DFT results

1. D022 NbAl3: PBEsol+DMFT largest long-lived d-shell local moment in the paramagnetic state 0.082 Bohr magnetons, largest instantaneous d-shell moment m_inst 1.700 Bohr magnetons, ratio of the quasiparticle effective mass to the band mass 1.084
2. Cd5OSe4 [I-4m2, tetragonal]: MACE-MPA-0+D3(BJ) (machine-learned potential) volume 25.6 Å^3/atom
3. SrCrF6 [P312, trigonal]: PBEsol+SOC largest local spin magnetic moment μ_spin 1.898 Bohr magnetons, maximum magnitude of the site-projected orbital moment 0.190 Bohr magnetons
4. TaCo2B2 [I4/mmm, tetragonal]: r2SCAN lattice parameter a 3.353 Å, c-axis length 8.423 Å, mass density 11.23 g/cm^3, mean nearest-neighbour (NN) spacing 2.065 Å, shortest Ta nearest-neighbour distance 2.543 Å, maximum first-shell Ta–neighbour separation r_max 2.692 Å
5. Ca2RhPt3 [R-3m, rhombohedral]: PET-OMat-S (machine-learned potential) elastic stiffness constant C44 55.54 GPa, isotropic Poisson ratio (VRH) 0.290, longitudinal sound velocity vl (polycrystalline) 4.340 km/s, polycrystalline shear wave velocity 2.360 km/s, Debye characteristic temperature from elastic data 295.0 K
6. RuSi [Pnma, orthorhombic]: LAK electronic DOS in a window of about ±0.4 eV centered on the Fermi energy 0.604 states/eV per atom
7. SnPb3STe2Se [Pm, monoclinic]: PBEsol ΔEf -0.42 eV per atom
8. rhombohedral BaTiO3 [R3m, rhombohedral], at 15 GPa: PBEsol elastic stiffness constant C44 143.3 GPa, isotropic Poisson ratio (VRH) 0.255, longitudinal sound velocity vl (polycrystalline) 8.097 km/s, polycrystalline shear wave velocity 4.643 km/s, Debye characteristic temperature from elastic data 676.9 K [experimental value: BaTiO3 (P4mm) at ambient pressure: longitudinal speed of sound = 5.65 km/s (293 K, sample density 5.5 g/cm3), transverse speed of sound = 3160 m/s (298 K, poled ceramic, constant D (piezoelectrically stiffened)); BaTiO3 (tetragonal, P4mm) at ambient pressure: Poisson's ratio = 0.332 (polycrystal, 293 K)]